Computed values

1. MgZnIn₂F₆ in Fm3̄m: DFT (LDA) electron effective mass 0.41 mₑ
2. Sn₂Ge₃SSe₄ in R3m: DFT-r2SCAN (remark: doubtful: it relaxed to a cell whose proportions differ from the given one's by over 8%) electron effective mass 0.26 mₑ
3. MgZn₃Te₃Se in Amm2: AK13 electron effective mass 0.21 mₑ
4. TiCrSi₃C₅ in P3m1: DFT-r2SCAN electron effective mass 0.66 mₑ
5. YAl2GaN4 in Pm: DFT-r2SCAN electron effective mass 0.27 mₑ
6. HgZn₂Se₃ in Cc: DFT-PBEsol electron effective mass 0.04 mₑ
7. Al2WO6 in P-31m: SCAN electron effective mass 1.70 mₑ
8. CsCdP in P6₃/mmc: r2SCAN+rVV10+SOC electron effective mass 0.09 mₑ
9. YAlCl₆ in C2: TASK (remark: doubtful) electron effective mass 1.62 mₑ
10. BaAg₂Cl₈ in I422: DFT-PBEsol electron effective mass 0.86 mₑ
11. Tl₂CaGeS₄ in I4̄2m: DFT (LDA) electron effective mass 0.52 mₑ
12. AgZn₂AlS₄ in I4̄2m: optB86b-vdW electron effective mass 0.19 mₑ